{"compound": "CoPtGeSi", "space_group": "#26", "system": "+3.6% shear strain between [001] and [100]", "method": "PET-OMat-S (machine-learned potential)", "energy relative to the unstrained cell [meV/atom]": 5.393, "shear stress [GPa]": 3.387}
{"compound": "ordered Sn0.4Ge0.6S0.2Se0.8", "space_group": "#160", "system": "+2.4% biaxial strain in the (10-10) plane", "method": "r2SCAN", "energy relative to the unstrained cell [meV/atom]": 3.968, "mean in-plane stress, positive in tension [GPa]": 1.108}
{"compound": "LiH3O2", "space_group": "#12", "system": "+1.5% biaxial strain in the (001) plane", "method": "r2SCAN+D3(BJ)", "energy relative to the unstrained cell [meV/atom]": 0.039, "mean in-plane stress, positive in tension [GPa]": 0.798}
{"compound": "Ca3Ga2O6", "space_group": "#139", "system": "-1% uniaxial strain along [100]", "method": "PET-OMat-S (machine-learned potential)", "energy relative to the unstrained cell [meV/atom]": 0.092, "uniaxial stress, positive in tension [GPa]": -0.257}
{"compound": "Pd2Co3Ni2", "space_group": "#160", "system": "-3% biaxial strain in the (11-20) plane", "method": "MACE-MPA-0 (machine-learned potential)", "energy relative to the unstrained cell [meV/atom]": 26.09, "mean in-plane stress, positive in tension [GPa]": -11.44}
{"compound": "In3GaP3Sb", "space_group": "Cm", "system": "+3% uniaxial strain along [010]", "method": "PBEsol", "energy relative to the unstrained cell [meV/atom]": 5.505, "uniaxial stress, positive in tension [GPa]": 2.193}
{"compound": "Ta2TiSi3C6", "space_group": "#156", "system": "+3% biaxial strain in the (11-20) plane, other dimensions held", "method": "PET-OMat-S (machine-learned potential)", "energy relative to the unstrained cell [meV/atom]": 29.59, "mean in-plane stress, positive in tension [GPa]": 12.16}
{"compound": "ZrNiGe", "space_group": "Pnma", "system": "+2% uniaxial strain along [010]", "method": "MACE-MPA-0 (machine-learned potential)", "energy relative to the unstrained cell [meV/atom]": 2.171, "uniaxial stress, positive in tension [GPa]": 2.178}
{"compound": "K4HgP2", "space_group": "#166", "system": "+1% biaxial strain in the (11-20) plane, other dimensions held", "method": "LDA", "energy relative to the unstrained cell [meV/atom]": 1.052, "mean in-plane stress, positive in tension [GPa]": 0.498}
{"compound": "WNiP", "space_group": "#189", "system": "-2.4% uniaxial strain along [0001]", "method": "MACE-MPA-0 (machine-learned potential)", "energy relative to the unstrained cell [meV/atom]": 2.851, "uniaxial stress, positive in tension [GPa]": -2.922}
{"compound": "C2Cl4N3P", "space_group": "#63", "system": "-2% uniaxial strain along [001]", "method": "PET-OMat-S+D3(BJ) (machine-learned potential)", "energy relative to the unstrained cell [meV/atom]": 0.666, "uniaxial stress, positive in tension [GPa]": -0.601}
{"compound": "SrIn2SnO6", "space_group": "R-3", "system": "+0.5% biaxial strain in the (0001) plane", "method": "r2SCAN", "energy relative to the unstrained cell [meV/atom]": 0.611, "mean in-plane stress, positive in tension [GPa]": 1.491}
{"compound": "In3GaAs2Sb2", "space_group": "Pmm2", "system": "-0.5% uniaxial strain along [010]", "method": "PBEsol", "energy relative to the unstrained cell [meV/atom]": 0.202, "uniaxial stress, positive in tension [GPa]": -0.287}
{"compound": "Mo3Te4", "space_group": "R-3", "system": "-1.6% biaxial strain in the (11-20) plane", "method": "r2SCAN0", "energy relative to the unstrained cell [meV/atom]": 1.953, "mean in-plane stress, positive in tension [GPa]": -0.859}
{"compound": "corundum-type gallium oxide", "system": "-2.4% biaxial strain in the (10-10) plane", "method": "PBEsol", "energy relative to the unstrained cell [meV/atom]": 13.57, "mean in-plane stress, positive in tension [GPa]": -9.171}
{"compound": "MnCo2InN", "space_group": "#123", "system": "-1.6% uniaxial strain along [001]", "method": "r2SCAN", "remark": "doubtful", "energy relative to the unstrained cell [meV/atom]": 3.304, "uniaxial stress, positive in tension [GPa]": -5.611}
{"compound": "MgIrRhAl", "space_group": "#216", "system": "+2% biaxial strain in the (001) plane", "method": "PET-OMat-S (machine-learned potential)", "energy relative to the unstrained cell [meV/atom]": 10.63, "mean in-plane stress, positive in tension [GPa]": 5.947}
{"compound": "La4Pt2Pd2As3P", "space_group": "C2", "system": "+1% biaxial strain in the (001) plane", "method": "PBEsol", "remark": "doubtful", "energy relative to the unstrained cell [meV/atom]": 3.325}
{"compound": "MnPt6In", "space_group": "#123", "system": "+3.6% shear strain between [110] and [001]", "method": "PET-OMat-S (machine-learned potential)", "energy relative to the unstrained cell [meV/atom]": 4.526, "shear stress [GPa]": 2.560}
{"compound": "Hg3S2Se", "space_group": "#186", "system": "+3% biaxial strain in the (0001) plane", "method": "PBEsol", "energy relative to the unstrained cell [meV/atom]": 13.02, "mean in-plane stress, positive in tension [GPa]": 2.599}
{"compound": "W2MoCo3", "space_group": "Pmm2", "system": "+2.4% biaxial strain in the (010) plane, other dimensions held", "method": "HSE06", "energy relative to the unstrained cell [meV/atom]": 28.66, "mean in-plane stress, positive in tension [GPa]": 13.93}
{"compound": "L10 AuCu", "space_group": "#123", "system": "-4.5% biaxial strain in the (100) plane, other dimensions held", "method": "EAM (force field)", "energy relative to the unstrained cell [meV/atom]": 104.4, "mean in-plane stress, positive in tension [GPa]": -31.40}
{"compound": "Zr2NiS4", "space_group": "#8", "system": "-4.5% uniaxial strain along [010], other dimensions held", "method": "r2SCAN", "energy relative to the unstrained cell [meV/atom]": 24.05, "uniaxial stress, positive in tension [GPa]": -9.029}
{"compound": "Pd4CuIn5", "space_group": "#156", "system": "-1% biaxial strain in the (0001) plane", "method": "PET-MAD-S 1.6 (machine-learned potential)", "energy relative to the unstrained cell [meV/atom]": 0.822, "mean in-plane stress, positive in tension [GPa]": -0.719}